Simulation summary

DFT (LDA) gives Sb substituting for Ge (site 4 of 5) in Ge5Si9 [R3m] (1 in 15) a calculated max. energy gap near E_F of 0.438 eV and a calculated HOMO-LUMO gap of 0.000 eV. DFT-PBEsol gives neutral v_Mg (site 1 of 3) in Mg3PAs [Pmm2, #25] (periodic cell with 30 atoms) a calculated max. energy gap near E_F of 1.175 eV and a calculated HOMO-LUMO gap of 0.000 eV. DFT-PBE gives Mo2SSe3 [P3m1, #156] a calculated max. energy gap near E_F of 0.682 eV and a calculated HOMO-LUMO gap of 0.682 eV. PBE0 predicts that wurtzite AlAs [P63mc] has a calculated max. energy gap near E_F of 3.208 eV and a calculated HOMO-LUMO gap of 3.208 eV. When AlAs (F-43m) is measured, the band gap is 2.16 eV (298 K).